DFT results

Ta1 Ti1 V3 W1 (space group R3m) was studied in DFT-PBEsol, where its DOS within ~0.4 eV of EF equals 1.265 states/eV per atom and its enthalpy of mixing ΔH_mix from the R3̄m end members Ta₂V₃W and Ti₂V₃W equals -1.622 meV per atom.

Within DFT-PBEsol, Au2 Ni1 Sn4 (space group C2/m) is found to have a minimum optical phonon frequency ω_min at the Γ point (imaginary modes negative) of 43.17 cm^-1.

A neutral Mo antisite on the Se site (Mo_{Se}) in Mo1 S2 Se2 V1 (space group P6̄m2) (24-atom simulation cell) was studied in PBEsol+DMFT, where its largest paramagnetic-state d-shell local moment at long times equals 2.042 Bohr magnetons and its largest instantaneous d-shell moment m_inst equals 2.593 Bohr magnetons.

Within hybrid DFT (HSE06), a F-for-O substitution (F_{O}) in Bi2 O2 Sr5 (space group P4/mmm) (1 out of 8) (remark: doubtful: it includes the strain energy of another functional's geometry) is found to have a substitution energy E_sub of -0.2 eV.

A Sb-for-Se substitution (Sb_{Se}) in Ag2 Cd1 S3 Se1 Si1 (space group Cm) (1 out of 4) was studied in hybrid DFT (HSE06), where its computed largest Eg near the Fermi energy equals 0.807 eV, its computed occupied-unoccupied gap equals 0.807 eV, its total magnetization of the cell equals 1 Bohr magnetons and its largest single-site spin moment (m_max) equals 0.266 Bohr magnetons.

Within DFT (r2SCAN), a Mn-for-Ag substitution (Mn_{Ag}) in Ag1 Ga1 O4 Pt1 (space group Imma) (1 out of 4) is found to have a lattice constant a of 5.981 Å, a cell parameter along the b axis of 6.460 Å, a c lattice constant of 8.661 Å, an avg. dopant–NN distance (4 neighbors) of 2.086 Å and a relative change in mean atomic volume of -1.125 %.

Within HISS, B2 Ba2 Co1 O6 (space group C2/m) (remark: not the ground state) is found to have a computed bandgap of 5.8 eV.

CdZn4Se4Te (space group C2) was studied in Stillinger-Weber (force field), where its volume equals 25 Å³ per atom.

ordered In₀.₁₂₅Ga₀.₈₇₅Sb (space group Fmm2) was studied in DFT-PBEsol, where its bulk modulus B0 equals 50 GPa.

An Ir-for-Ru substitution (Ir_{Ru}) in P1 Ru1 Ta1 (space group Pnma) (1 out of 8) was studied in optB88-vdW, where its DOS within ~0.4 eV of EF equals 0.381 states/eV per atom.

A C-for-P substitution (C_{P}) (site 3 of 5) in Mo8 P5 (space group Pm) (1 out of 10) was studied in DFT (r2SCAN), where its substitution energy E_sub equals 2.0 eV.

Within DFT (LDA), a (110) slab of Rh1 Ru1 Ti1 Zn1 (space group F4̄3m) (slab thickness = 8.5 Å) (remark: doubtful: it includes the strain energy of another functional's geometry) is found to have a surface energy σ of 2.6 J m⁻².

A neutral Zr antisite on the Sn site (Zr_{Sn}) in Ga1 Sn2 Zr5 (space group C2/c) (32-atom simulation cell) was studied in hybrid DFT (HSE06), where its DOS within ~0.4 eV of EF equals 0.687 states/eV per atom.

A neutral Sn antisite on the Ti site (Sn_{Ti}) (site 2 of 2) in Nb1 Sn1 Ti2 (space group Ama2) (32-atom host supercell, chemical potentials taken from the elemental phases) was studied in DFT (r2SCAN), where its ΔEf equals 0.6 eV.

Within r2SCAN+SOC, a neutral interstitial H atom (Hᵢ) in C3 Ge1 Si3 Sn1 (space group P3m1) (48-atom simulation cell) (remark: doubtful: the cells may differ in a second way, such as a distortion that only some of them made, so their differences needn't come from the stated change) is found to have a DOS within ~0.4 eV of EF of 0.107 states/eV per atom.

An Al-for-vanadium substitution (Al_{V}) in Mo1 Te4 V1 (space group P3̄m1) (1 out of 6) was studied in DFT (r2SCAN) (remark: doubtful: the moment doesn't fit the electron count, so bands are partly filled on this k-mesh), where its total magnetization of the cell equals 5.875 Bohr magnetons and its largest single-site spin moment (m_max) equals 1.556 Bohr magnetons.